First-principles data

| compound | space group | method | computed self-trapped electron level above the VBM (any SOC correction included in the gap) [eV] |
|---|---|---|---|
| monoclinic K₂BiF₇ | P2₁/c | derived from HSE06, and from the study of self-trapping (r2SCAN, with the carrier's self-interaction removed), with any spin-orbit correction | 2.39 |